Calculations on an extra In atom in amorphous Al2O3 (charge 0, mean over cells' lowest sites) with HSE06 on r²SCAN geometries (remark: not checked against measurements; a learned potential made the glass) yield an insertion energy relative to an isolated In atom of 0.79 eV.
Calculations on a Pt$_\text{Si}$ center in CoSi$_2$ (Fm-3m, No. 225) with RPBE on r²SCAN geometries (remark: not checked against measurements) yield an E$_{sol}$(Pt), μ_Pt = E$_{bulk}$(Pt), μ_Si = E$_{bulk}$(Si) of 0.85 eV.
Calculations on one HF molecule in amorphous Si$_{28}$B$_6$P$_4$O$_{75}$ (BPSG, 3 B : 2 P : 14 Si) (at one cell's lowest site, centred 2.1 Å from the nearest atom of the undisturbed glass, closest contact H to O 1.39 Å) with r²SCAN on r²SCAN+rVV10 geometries (remark: not checked against measurements; the glass is a bond-switching model; for the intact gas, which may also react with the glass) yield a dissolution energy (referenced to the free gas, negative if favorable) of -0.55 eV.
With r²SCAN+rVV10 on rescaled r²SCAN geometries, we obtain for an O$_\text{i}$ center in IrSi (Pnma, No. 62) (most stable site, O taken from H2O with release of H2) (remark: not checked against measurements) a solution energy without ZPE correction of 2.53 eV and an energy of solution corrected for zero-point vibrations using r2SCAN frequencies of 2.32 eV.
With DFT (r2SCAN), we obtain for interstitial S in TiAl (P4/mmm) (most stable site, S next to 4 Ti and 2 Al, S taken from S2 gas) (remark: not checked against measurements; run without spin, though r2SCAN would give the crystal moments) a solution energy without ZPE correction of -0.18 eV and an E$_{sol}$ (with ZPE) of -0.13 eV.
With DFT (r2SCAN), we obtain for an extra molybdenum atom in a borosilicate glass with four B to 15 Si atoms (charge +2, Fermi level at mid-gap, mean over cells' lowest sites) (remark: not checked against measurements; the glass is a bond-switching model) a solution energy referenced to bulk Mo of 5.57 eV and an insertion energy relative to an isolated Mo atom of -0.04 eV.
Calculations on one triplet O2 molecule in PSG with a 1:8 P:Si atomic ratio (modeled as Si$_{32}$P$_4$O$_{74}$) (at one cell's lowest site, centred 2.73 Å from the nearest atom of the undisturbed glass, closest contact O to O 2.78 Å) with rev-vdW-DF2 on r²SCAN+rVV10 geometries (remark: not checked against measurements; the glass is a bond-switching model; the search can miss sites where the gas takes an electron or reacts) yield a dissolution energy (referenced to the free gas, negative if favorable) of -0.17 eV.
With PBEsol on r²SCAN geometries, we obtain for a W$_\text{Ta}$ center in TaSi$_2$ (P6$_2$22, No. 180) (remark: not checked against measurements) an E$_{sol}$(W), μ_W = E$_{bulk}$(W), μ_Ta = E$_{bulk}$(Ta) of 0.65 eV.